Simulation summary

When Ba₂CdB₂O₆ (#12) (+3% uniaxial strain along [010]) is calculated with LDA, the energy relative to the unstrained cell is 6.194 meV/atom and the uniaxial stress, positive in tension is 5.087 GPa.
We ran r²SCAN on BaCdOPo (#186) (+0.75% biaxial strain in the (10-10) plane) and found that its energy relative to the unstrained cell is 0.605 meV/atom and its mean in-plane stress, positive in tension is 0.421 GPa.
When Mg₄CdZnO₆ (#164) (-2.4% uniaxial strain along [0001]) is calculated with PET-OMat-S (machine-learned potential), the energy relative to the unstrained cell is 4.768 meV/atom and the uniaxial stress, positive in tension is -6.218 GPa.
When ordered PbCdS₁.₅Te₀.₅ (#6) (+4.5% uniaxial strain along [010], other dimensions held) is calculated with SevenNet-0 (machine-learned potential), the energy relative to the unstrained cell is 6.392 meV/atom and the uniaxial stress, positive in tension is 1.385 GPa.
We ran PET-OMat-S (machine-learned potential) on cubic Laves phase NbCr₂ (+1.2% uniaxial strain along [110]) and found that its energy relative to the unstrained cell is 0.998 meV/atom and its uniaxial stress, positive in tension is 1.922 GPa.
When Na2PdH6 (Fm-3m) (+1% uniaxial strain along [001]) is calculated with r²SCAN, the energy relative to the unstrained cell is 0.126 meV/atom and the uniaxial stress, positive in tension is 0.384 GPa.
When LaTaO₄ (#36) (-1.2% biaxial strain in the (010) plane) is calculated with PET-MAD-S 1.6 (machine-learned potential), the energy relative to the unstrained cell is 4.716 meV/atom and the mean in-plane stress, positive in tension is -4.703 GPa.
When MgSiO₃ post-perovskite (+2% uniaxial strain along [010]) is calculated with PET-OMat-S+D3(BJ) (machine-learned potential), the energy relative to the unstrained cell is 3.980 meV/atom and the uniaxial stress, positive in tension is 7.707 GPa.
We ran r²SCAN on chalcopyrite MgSiAs₂ (-3% biaxial strain in the (110) plane) and found that its energy relative to the unstrained cell is 14.36 meV/atom and its mean in-plane stress, positive in tension is -3.201 GPa.
We ran r²SCAN on AlB₄N₅ (#119) (+1% uniaxial strain along [110]) and found that its energy relative to the unstrained cell is 1.047 meV/atom and its uniaxial stress, positive in tension is 5.446 GPa.
When Sr₂CdSb₂ (#36) (+1% uniaxial strain along [001]) is calculated with AM05, the energy relative to the unstrained cell is 0.172 meV/atom and the uniaxial stress, positive in tension is 0.229 GPa.
When zinc-blende CdSe (F-43m) (+3% uniaxial strain along [111], other dimensions held) is calculated with r²SCAN, the energy relative to the unstrained cell is 5.886 meV/atom and the uniaxial stress, positive in tension is 2.398 GPa.